Simulation summary

| Crystal | Space group | Case | Theory | Result |
|---|---|---|---|---|
| pyrite-type PtN2 | - | W_{Pt} | the study of a defect (r2SCAN, against HSE06's band edges) | mid-gap defect formation energy in the most favourable chemical-potential limit 2.85 eV |
| Sr7V4Te12O41 | P-1 | Co on Te's site | the study of a defect (r2SCAN, against HSE06's band edges) | mid-gap defect formation energy in the most favourable chemical-potential limit 1.95 eV |
| SrAl2O4 | P21 | interstitial Cu | the study of a defect (r2SCAN, against HSE06's band edges) | mid-gap defect formation energy in the most favourable chemical-potential limit 1.44 eV; E_f(Cu_i) at EF = E_VBM + Eg/2 with μ_Cu at its elemental value 1.44 eV |
| CaSi2B2O8 | Pnma | interstitial Cl | the study of a defect (r2SCAN, against HSE06's band edges) | mid-gap defect formation energy in the most favourable chemical-potential limit 3.40 eV; interstitial E_f at EF = Eg/2 (elemental chemical potential) 2.20 eV |
| SnGeO4 | Cmmm | interstitial Fe | the study of a defect (r2SCAN, against HSE06's band edges) | mid-gap defect formation energy in the most favourable chemical-potential limit 0.58 eV; interstitial E_f at EF = Eg/2 (elemental chemical potential) 0.39 eV |
| Ba3 O12 Sr1 Ti4 | I4mm, No. 107 | K_{Ba} | the study of a defect (r2SCAN, against HSE06's band edges) | mid-gap defect formation energy in the most favourable chemical-potential limit 0.04 eV |
| Mg1 Mo2 O7 | P2_1/c, No. 14 | Cu_{i} | the study of a defect (r2SCAN, against HSE06's band edges) | mid-gap defect formation energy in the most favourable chemical-potential limit 0.45 eV; interstitial E_f at EF = Eg/2 (elemental chemical potential) 0.05 eV |
| rock salt MgS | Fm-3m, No. 225 | As_{S} | the study of a defect (r2SCAN, against HSE06's band edges) | mid-gap defect formation energy in the most favourable chemical-potential limit 1.17 eV |
| 3R-MoSe2 | - | C_{i} | the study of a defect (r2SCAN+rVV10, against HSE06's band edges) | mid-gap defect formation energy in the most favourable chemical-potential limit 3.85 eV; interstitial E_f at EF = Eg/2 (elemental chemical potential) 3.85 eV |
| vysotskite (PdS) | - | Ru_{Pd} | the study of a defect (r2SCAN, against HSE06's band edges) | mid-gap defect formation energy in the most favourable chemical-potential limit 1.39 eV |
| 8H-SiC | - | Ga_{Si} | the study of a defect (r2SCAN, against HSE06's band edges) | mid-gap defect formation energy in the most favourable chemical-potential limit 1.44 eV |
| Sc2Ti2O7 | C2/m | Rh on Ti's site | the study of a defect (r2SCAN, against HSE06's band edges) | mid-gap defect formation energy in the most favourable chemical-potential limit 2.05 eV; defect formation energy at mid-gap on the lowest-energy site under the most favorable growth conditions 2.05 eV |
| S3 Sc2 | Fddd, No. 70 | Mn_{Sc} | the study of a defect (r2SCAN, against HSE06's band edges) | mid-gap defect formation energy in the most favourable chemical-potential limit 0.34 eV; defect formation energy at mid-gap on the lowest-energy site under the most favorable growth conditions 0.34 eV |
| Ga1 N1 O2 Zn2 | Cmc2_1, No. 36 | Ag_{i} | the study of a defect (r2SCAN, against HSE06's band edges) | mid-gap defect formation energy in the most favourable chemical-potential limit 3.90 eV; interstitial E_f at EF = Eg/2 (elemental chemical potential) 3.71 eV |
| Cd1 Cu2 S3 Se1 Sn1 | Cm, No. 8 | Ni_{i} | the study of a defect (r2SCAN, against HSE06's band edges) | mid-gap defect formation energy in the most favourable chemical-potential limit 1.58 eV; interstitial E_f at EF = Eg/2 (elemental chemical potential) 1.32 eV |
| In6 Mo1 O12 | R-3, No. 148 | vanadium replacing In | the study of a defect (r2SCAN, against HSE06's band edges) | mid-gap defect formation energy in the most favourable chemical-potential limit -1.25 eV |
| Cu2ZnSiTe2S2 | C2 | Pd on Si's site | the study of a defect (r2SCAN, against HSE06's band edges) | mid-gap defect formation energy in the most favourable chemical-potential limit 1.98 eV |
| WZ InAs | - | Pd_{In} | the study of a defect (r2SCAN, against HSE06's band edges) | mid-gap defect formation energy in the most favourable chemical-potential limit 2.03 eV |
| O6 Si2 Ti1 | C2/c, No. 15 | Sn_{Ti} | the study of a defect (r2SCAN, against HSE06's band edges, with one trapped carrier's self-interaction removed) | mid-gap defect formation energy in the most favourable chemical-potential limit 0.24 eV; defect formation energy at mid-gap on the lowest-energy site under the most favorable growth conditions 0.24 eV |
| Al1 S1 | R3m, No. 160 | Br_{i} | the study of a defect (r2SCAN+rVV10, against HSE06's band edges) | mid-gap defect formation energy in the most favourable chemical-potential limit 1.05 eV; interstitial E_f at EF = Eg/2 (elemental chemical potential) -0.64 eV |
| ordered CdTe0.75Se0.25 | Pmm2, No. 25 | As_{Te} | the study of a defect (r2SCAN+rVV10, against HSE06's band edges, with one trapped carrier's self-interaction removed) | mid-gap defect formation energy in the most favourable chemical-potential limit 0.56 eV |
| Mg1 O3 Zr1 | R3c, No. 161 | F_{i} | the study of a defect (r2SCAN, against HSE06's band edges) | mid-gap defect formation energy in the most favourable chemical-potential limit 1.83 eV; interstitial E_f at EF = Eg/2 (elemental chemical potential) -1.50 eV |
| beta-In2S3 | - | Sr_{In} | the study of a defect (r2SCAN, against HSE06's band edges, with one trapped carrier's self-interaction removed) | mid-gap defect formation energy in the most favourable chemical-potential limit 1.07 eV; defect formation energy at mid-gap on the lowest-energy site under the most favorable growth conditions 1.07 eV |
| Ag3 Cu3 P2 S8 | P1, No. 1 | V_{Cu} | the study of a defect (r2SCAN, against HSE06's band edges) | mid-gap defect formation energy in the most favourable chemical-potential limit -0.65 eV |
| CdSnSb2 | I-42d | interstitial Zn | the study of a defect (r2SCAN+rVV10, against HSE06's band edges) | mid-gap defect formation energy in the most favourable chemical-potential limit 1.52 eV; interstitial E_f at EF = Eg/2 (elemental chemical potential) 1.29 eV |
| Hg2 Mg1 Te3 | Cc, No. 9 | O_{i} | the study of a defect (r2SCAN+rVV10, against HSE06's band edges) | mid-gap defect formation energy in the most favourable chemical-potential limit 2.53 eV; interstitial E_f at EF = Eg/2 (elemental chemical potential) -1.55 eV |
| Cd4 O1 S3 | Pmn2_1, No. 31 | N_{O} | the study of a defect (r2SCAN, against HSE06's band edges) | mid-gap defect formation energy in the most favourable chemical-potential limit 3.13 eV |
| Ag1 Ca2 O6 Ta1 | P2_1/m, No. 11 | Zr_{Ta} | the study of a defect (r2SCAN, against HSE06's band edges) | mid-gap defect formation energy in the most favourable chemical-potential limit 1.39 eV |
| hexagonal GeSb4Te7 | - | C_{i} | the study of a defect (r2SCAN+rVV10, against HSE06's band edges) | mid-gap defect formation energy in the most favourable chemical-potential limit 4.34 eV; interstitial E_f at EF = Eg/2 (elemental chemical potential) 4.34 eV |
| Ag1 Ga1 S5 Zn3 | P1, No. 1 | Fe_{Ga} | the study of a defect (r2SCAN, against HSE06's band edges) | mid-gap defect formation energy in the most favourable chemical-potential limit 0.37 eV |
| Cd1 Mg2 S2 Se1 | Cmc2_1, No. 36 | F_{i} | the study of a defect (r2SCAN+rVV10, against HSE06's band edges) | mid-gap defect formation energy in the most favourable chemical-potential limit 1.04 eV; interstitial E_f at EF = Eg/2 (elemental chemical potential) -3.13 eV |
| In6WO12 | R-3 | F on O's site | the study of a defect (r2SCAN, against HSE06's band edges, with one trapped carrier's self-interaction removed) | mid-gap defect formation energy in the most favourable chemical-potential limit -1.18 eV |